Simulation summary

a-Ga-Zn-O (cation ratio Ga:Zn = 5:1), O atom (bonded to 3 Ga; 2.83 Å from the defect) (the higher in shift of 2 such) at an O vacancy holding one H (charge -1; as H on metal; the missing O was bonded to 2 Ga and 1 Zn; nearest metals Ga at 1.6 Å, Ga at 1.6 Å, Zn at 2.3 Å, Ga at 2.9 Å and Ga at 3.1 Å)
functional: r²SCAN
remark: not checked against measurements; a learned potential made the glass; metals trap two of the electrons; without the cell's charged background, about 0.2 eV higher per unit of positive charge; with the core hole its sign may differ
initial-state O 1s core-level binding energy shift relative to the O average in the defect-free film: 0.46 eV
O 1s binding energy shift in the initial-state approximation, relative to the same atom without the defect: -0.04 eV

amorphous In-Ga-Zn oxide (In:Ga:Zn = 1:4:1), O atom (bonded to 1 In, 1 Ga and 1 Zn; 3.41 Å from the defect) at an O vacancy holding two H (charge +2; as one H on metal and a hydroxyl; the missing O was bonded to 1 In, 1 Ga and 1 Zn; nearest metals Ga at 2.0 Å, In at 2.2 Å, Zn at 2.2 Å, Ga at 3.2 Å and Ga at 3.8 Å)
functional: r²SCAN
remark: not checked against measurements; a learned potential made the glass; without the cell's charged background, about 0.2 eV higher per unit of positive charge; with the core hole its sign may differ
initial-state O 1s core-level binding energy shift relative to the O average in the defect-free film: -0.06 eV
O 1s binding energy shift in the initial-state approximation, relative to the same atom without the defect: 0.10 eV

amorphous In-Ga-Zn oxide (In:Ga:Zn = 2:1:3), O atom (bonded to 2 In and 1 Zn; 3.29 Å from the defect) at an O vacancy holding two H (charge +2; as one H on metal and a hydroxyl; the missing O was bonded to 4 In; nearest metals In at 2.2 Å, In at 2.2 Å, In at 2.5 Å, Zn at 3.0 Å and In at 3.1 Å)
functional: r²SCAN
remark: not checked against measurements; a learned potential made the glass; includes a lasting rearrangement of the glass; without the cell's charged background, about 0.2 eV higher per unit of positive charge; with the core hole its sign may differ
initial-state O 1s core-level binding energy shift relative to the O average in the defect-free film: -0.33 eV
O 1s binding energy shift in the initial-state approximation, relative to the same atom without the defect: 0.12 eV

amorphous In-Ga oxide (In:Ga = 2:1), O atom (bonded to 1 In and 2 Ga; 2.53 Å from the defect) at interstitial H (charge -1; as H on metal; nearest metals Ga at 1.6 Å, In at 2.5 Å, In at 2.8 Å, In at 3.0 Å and Ga at 3.2 Å)
functional: r²SCAN
remark: not checked against measurements; a learned potential made the glass; usually not the lowest form at this charge; without the cell's charged background, about 0.2 eV higher per unit of positive charge; with the core hole its sign may differ
initial-state O 1s core-level binding energy shift relative to the O average in the defect-free film: 0.01 eV
O 1s binding energy shift in the initial-state approximation, relative to the same atom without the defect: -0.65 eV